First-principles data

According to PBEsol + non-self-consistent spin-orbit coupling on rescaled r2SCAN geometries, a suspended 0.81 nm diameter [100]-oriented nanowire of RuSi [Pm-3m] (12 atoms/cell, cell formula Ru₆Si₆) (remark: functionals differ widely on its moments; its moments gain little, and may vanish with more k-points) has a N(EF) of 0.857 states/(eV atom). According to DD-r2SCAN, V_Al in corundum (Al₂O₃) (spin magnetic moments of 3 and 2 μB in charge states +2 and +1, respectively) (remark: the same atoms are lower as another defect; from an extrapolated curve; such barriers missed their lab check, and real ones can be far lower) has a classical activation energy for hole capture at charge +1, from the CC diagram of 0.01 eV. At the rev-vdW-DF2 level, CO on AlCl-precovered Rh(111) (9.9 AlCl/nm²) (periodic surface cell of 1.01 square nanometres) (remark: the layer rearranges into a higher form than its reference, and a lower one may exist; an adsorbed state may be short-lived) shows a total net Bader charge summed over the adsorbate atoms of -0.49 e, a work function shift upon adsorption of 0.09 eV and an ω_max of the adsorbate (harmonic) of 1607 cm^-1. At the HSE06 on r2SCAN geometries level, a Zn atom (bonded to 4 O; 3.62 Å from the defect) at an O vacancy holding one H (charge +1; as H on metal; the missing O was bonded to 2 In and 2 Ga; nearest metals Ga at 1.9 Å, In at 2.2 Å, Ga at 2.6 Å, In at 2.8 Å and In at 3.5 Å) in melt-quenched amorphous InGaZnO₄ (quench rate 270 K/ps) (remark: such values missed their lab check; a learned potential made the glass) shows a C_Q (e²qQ/h) of ⁶⁷Zn of 14.2 MHz. At the rev-vdW-DF2 level, surface-bound cyclo[CH(SiI₂)CHCHCHCH] on the Si-terminated RhSi(011) slab (MnP-type bulk cell with b < a < c) shows a total net Bader charge summed over the adsorbate atoms of -0.94 e, a ΔΦ upon adsorption (1 adsorbate per 1.58 nm²) of -0.33 eV and an ω_max of the adsorbate (harmonic) of 3098 cm^-1. At the rev-vdW-DF2 level, the reaction CH3CH* → CH2CH* + H* on Sc/Si-terminated ScSi(010) (axes c < a < b) (remark: not checked against measurements) shows a reaction energy at infinite separation of the adsorbed species of -0.37 eV. At the CCSD(T)//ωB97X-D3(BJ) level, the gas-phase dissociative electron attachment e⁻ + Me2O → OCH3 + CH3⁻ (parent molecule: dimethyl ether) (remark: not checked against measurements) shows a thermochemical threshold Eth(0 K) of 3.47 eV. At the ωB97M-V/SMD//B3LYP-D4 level, the intermediate in the aqueous cleavage of the Si-O bond of Si(OH)2-O in the ring Si(OH)2O(Si(OH)2O)2 (a cluster model of strained SiO2) by HF (3 further explicit waters, etchant at 1 mol/L, associative path; at this point: adduct) shows a Wiberg bond order between the central Si and the leaving O of 0.56, a charge of the central Si in Knizia's intrinsic atomic orbital scheme of 1.93 e, a leaving-oxygen IAO charge of -1.05 e and a Wiberg bond index (WBI) for the new Si-F bond of 0.49. According to r2SCAN+rVV10, the band of the antisymmetric Mo-F stretch of F bonded to Mo (mixed with the wag of NH2 bonded to Si; motion of the slab's own bonds; 5 modes per cell) at the reacting site before the step N-MoF5* + N2H4 → N-MoF4(NHNH2)* + HF (earlier: MoF6 binds at N-H and loses F as HF; one surface proton had also moved) on β-Si3N4(0001) with 6.0 NH2 and 6.0 NH per nm² (1.5 nm² cell) (remark: such values missed their lab check in r2SCAN+rVV10; less sure, as it couples to atoms that were held) has an ω_harm (lowest mode of the band) of 527 cm^-1, a highest harmonic frequency in the band of 617 cm^-1, a harmonic infrared absorption frequency for surface-normal polarisation of 573 cm^-1 and a harmonic vibrational wavenumber for polarisation in the surface plane of 545 cm^-1. According to CCSD(T)//ωB97X-D3(BJ), the reaction SiCl₂I₂(g) → SiClI₂(g) + Cl(g) (remark: not checked against measurements) has a BDE at 0 K of 4.40 eV. At the r2SCAN + defect scattering theory level, Zn on Co's site in CoSi [P213] (remark: not checked against measurements; only the initial slope, as a whole at.% may add far less; may not be converged with the cell's size) shows a residual resistivity per atomic percent in the dilute limit of 751 μΩ cm per at.%. According to ωB97X-D3(BJ), gaseous TaF4Cl (name: chlorotetrafluorotantalum) has a ZPVE of 0.280 eV, a lowest harmonic vibrational frequency of 81 cm^-1 and a maximum harmonic wavenumber ν̃_max of 731 cm^-1.